Simulation summary

formula  symmetry  system  functional  remark  calculated band gap [eV]  measured
Rh3Ta  -  (0001)-oriented slab, t ≈ 11 Å, outermost Rh atoms replaced with Ni  HSE12s  -  0.00  -
Ba4AsP  P4/mmm  (101) surface, 8.8 Å film  HSE06  doubtful: the gap is so narrow that the bands may be crossed or inverted  0.12  -
hexagonal Fe3V2Si  P63/mmc, No. 194  -  PBEsol  -  0.00  -
zinc silicate-II  -  -  r²SCAN  -  3.38  Zn2SiO4 (willemite, R-3): band gap = 5.4 eV
orthorhombic AGS  Pmn21, No. 31  (010)-oriented surface, 15.8 Å thick film  r²SCAN  -  0.38  bulk AgGaS2 (chalcopyrite, I-42d): band gap = 2.68 eV
monoclinic SnTiHfS6  Cm, No. 8  -  rev-vdW-DF2  -  0.41  -
orthorhombic MnZr2Hf3  Cmmm, No. 65  -  r²SCAN  -  0.00  -
rhombohedral Zn7Hf6  R-3m, No. 166  (10-11)-oriented surface, 13.3 Å thick film  vdW-DF3-opt2  -  0.00  -